Computed values

Al0.75Ga0.25As/Ge heterojunction, (110) orientation, at the in-plane lattice constant of GaAs
functional: HSE06 + SOC
remark: this method failed a lab check: barrier for electrons
conduction band lineup (Ge measured from Al0.75Ga0.25As): -0.152 eV

tetragonal PdHg (101)/rock-salt LiH (100)
functional: r2SCAN+rVV10
remark: this method failed a lab check: work of separation
work of separation (WoS): 0.69 J m⁻²

zircon-type HfSiO4 (110)/tetragonal MnF2 (101) heterojunction
functional: r2SCAN+rVV10 with HSE06 band edges
valence band lineup (HfSiO4 measured from MnF2): -0.86 eV
conduction band lineup (HfSiO4 measured from MnF2): 1.61 eV

Mo (110) on top of NbB (111) (CrB structure)
functional: r2SCAN+rVV10
interfacial cleavage energy: 4.98 J m⁻²
work of adhesion (limited to the metal's work of cohesion): 4.98 J m⁻²
θc: 62 degrees
equilibrium interface separation deq: 1.87 Å